| Formula | System | Theory | Remark | Adsorption energy before reaction (negative if bound) [eV] | Reaction energy (from the separated reactants to the separated products) [eV] | Reaction energy (from the separated reactants to the separated products, at the best site found) [eV] | Reaction energy (from the separated reactants to the adsorbed products, before desorption) [eV] |
|---|---|---|---|---|---|---|---|
| α-cristobalite SiO2 (101) slab, NH2 coverage 4.9 nm⁻² | etch step (*O)3Si(NH2) + H2O(g) → (*O)3Si(OH) + NH3(g) (H2O replacing NH2), cell area 1.63 nm² | HSE06-D3(BJ)//r2SCAN+rVV10 | not checked against measurements; the surface is metastable, as it has a lower form | -0.53 | -0.31 | -0.51 | -0.58 |